We ran HSE06 on r2SCAN geometries on a Ga atom (bonded to 4 O at 1.83 to 1.87 Å) (the higher in coupling of 2 such) in amorphous InGaZnO4 of low density (4.75 g/cm³) (defect-free, quenched sample 5) (remark: such values missed their lab check; a learned potential made the glass) and found that its NQCC C_Q for Ga-71 is 8.1 MHz.